Calculated properties

compound; symmetry; case; theory; remark; result; observed
H4CuO2F2; C2/m; -; HSE06; -; magnetization M 0.11 μ_B/atom; -
C14H14Cl2N2O4Pt; C2/c; at 1.5 GPa; rVV10; -; electron band mass 3.31 m_e; -
HfZrSn2S8; P2/m; -; PET-OMat-S+D3(BJ) (machine-learned potential); -; cell volume per atom 22.3 Å3/atom; -
K4Au4SnSi; C2; -; PET-MAD-S 1.6 (machine-learned potential); -; lowest q = 0 optical phonon frequency ν_opt (minus sign if imaginary) 42.53 cm-1; -
Cr3MnSe8; R-3m; -; r2SCAN-L; -; "N(E) within ~0.4 eV of EF 0.489 states/eV per atom; spin polarization P close to the Fermi level 62.10 %; max. atomic spin moment ms 3.099 μ_B"; -
F; I4/m; at 8 GPa; r2SCAN+D3(BJ); -; "lattice parameter a 8.100 Å; unit-cell parameter c 2.606 Å; crystallographic density Dx 2.952 g cm⁻³; ⟨dNN⟩ 1.415 Å; shortest F–neighbor distance in the first coordination shell 1.415 Å; largest F–ligand distance in the first coordination shell 1.415 Å"; F2 (solid) at ambient pressure: density 1.9 g/cm³
CuGa4AlTe8; P-42m; -; rVV10; doubtful: the gap is so narrow that the bands may be inverted; electron band mass 0.07 m_e; -
InGaAs2; P3m1; -; MACE-MPA-0 (machine-learned potential); -; cell volume per atom 26.9 Å3/atom; -
CoFCl; P2_1/m; parallel magnetic moments; rev-vdW-DF2; -; magnetization M 1.00 μ_B/atom; -
La2NiCu; Amm2; -; vdW-DF2; -; "N(E) within ~0.2 eV of EF 1.030 states/eV per atom; average Fermi velocity 2.921 10⁵ m/s"; -
Zn7S2Se2Te3; C2/m; -; PET-OMat-S (machine-learned potential); -; cell volume per atom 21.1 Å3/atom; -
Mg2CdGeSe4; Cm; -; rev-vdW-DF2; -; "crystallographic density Dx 5.220 g cm⁻³; ⟨dNN⟩ 2.706 Å; lattice parameter a 5.588 Å; cell parameter along the b axis 5.580 Å; unit-cell parameter c 11.21 Å; β (conventional cell) 90.08 degrees"; -
Ti3Ru; Fm-3m; -; r2SCAN+SOC; -; "N(E) within ~0.2 eV of EF 0.694 states/eV per atom; max. atomic spin moment ms 1.236 μ_B; maximum absolute local orbital moment 0.020 μ_B; ΔE (vs. Immm phase) 71.70 meV per atom"; -
Ta7Mo; I4/mmm; -; PET-OMat-S (machine-learned potential); -; "C44 29.95 GPa; ν (Hill average) 0.419; polycrystalline longitudinal elastic wave velocity vl 3.857 km/s; transverse sound velocity vt of the polycrystalline aggregate 1.442 km/s; Debye temperature ΘD from the average sound velocity 186.2 K"; -
Np2Pt2Sn; P4/mbm; -; PBEsol; -; cell volume per atom 21.3 Å3/atom; -
tetragonal LiYO2; -; -; PBEsol; -; electron band mass 0.47 m_e; -
Ag2SbAlSe4; Ama2; -; B1WC; -; theoretical minimum direct band gap 1.021 eV; -
2H-vanadium ditelluride; -; constrained to the TaTe2 lattice; HSE06+D3(BJ); -; "N(E) within ~0.2 eV of EF 0.133 states/eV per atom; spin polarization P close to the Fermi level 91.54 %; max. atomic spin moment ms 1.417 μ_B"; -
VInO3; P6_3/mmc; constrained to the VGaO3 lattice; r2SCAN; -; magnetization M 0.40 μ_B/atom; -
Ba2CuO3; Immm; -1.6% biaxial strain parallel to (001); PBEsol; -; cell volume per atom 16.2 Å3/atom; -
C2H8IN; C2/m; at 4.5 GPa; HSE06+D3(BJ); -; electron band mass 0.61 m_e; -
Cu2NiSn3; Cmmm; -; BEEF-vdW; -; cell volume per atom 19.4 Å3/atom; -
CePt2Al2; P4/nmm; -; PBEsol; -; cell volume per atom 18.3 Å3/atom; -
barium manganese tungstate; C2/m; constrained to the Sr2MnWO6 lattice; HSE06; -; magnetization M 0.50 μ_B/atom; -